Formula & Symmetry & Case & Theory & Remark & Result & lab value \\
\hline
Ti$_{2}$Ru$_{5}$Ir & Amm2 & - & PBEsol & - & density of states within about 0.2 eV of the Fermi energy 1.089 states/eV per atom; Hill shear modulus 105.8 GPa; Young's modulus (Voigt–Reuss–Hill average) 282.1 GPa; Poisson's ratio ν$_{H}$ in the Hill approximation 0.333; v$_{L}$ (polycrystal) 5.957 km/s; transverse acoustic velocity v$_{T}$ in polycrystalline form 2.981 km/s & - \\
Y4As3Sb & Cmmm & - & r2SCAN & - & ΔE$_{f}$ -1.71 eV atom⁻¹ & - \\
LaNiIn$_{2}$Si & Imm2 & - & r2SCAN & without LO-TO splitting & highest-frequency Γ mode without LO–TO splitting 313 cm^-1 & - \\
Au$_{3}$TaTe$_{4}$ & P-43m & - & MVS & - & calculated E$_{g}$^dir 1.815 eV & - \\
Cd$_{3}$Be$_{2}$SSe$_{4}$ & R3m & - & HISS & - & calculated band gap 2.34 eV & - \\
In$_{4}$SiGeS$_{2}$Te$_{4}$ & Amm2 & pressure: 1.5 GPa & r2SCAN & doubtful: this method may have relaxed the cell to another structure than the given one & cell volume per atom 26.1 Å³/atom & - \\
In$_{3}$GaSe$_{4}$ & R3m & ε_[11-20] = +1.6%, uniaxial & r2SCAN+D3(BJ) & - & cell volume per atom 28.5 Å³/atom & - \\
Ta$_{2}$TiSi$_{2}$C$_{5}$ & P3m1 & - & WC & doubtful: it includes the strain energy of another functional's geometry & ΔE$_{f}$ -0.04 eV atom⁻¹ & - \\
Hg5S2Se3 & Imm2 & - & PBEsol+D3 & - & cell volume per atom 26.7 Å³/atom & - \\
Bi$_{3}$Tl$_{3}$Se$_{2}$STe$_{3}$ & Cm & - & LDA & doubtful: the gap is so narrow that the bands may be inverted & hole effective mass (harmonic mean over directions) 0.217 m_e & - \\
BaO (barium monoxide) & P6$_{3}$/mmc & pressure: 2 GPa & HSE06 & - & calculated band gap 3.42 eV & BaO (phase not stated) at ambient pressure: band gap = 3.98 eV (2 K, direct, at X) \\
Ga$_{3}$BN$_{3}$As & P3m1 & - & PBEsol & - & wavenumber of the lowest-lying optical phonon at the Brillouin zone centre (negative if imaginary) 46.19 cm^-1 & - \\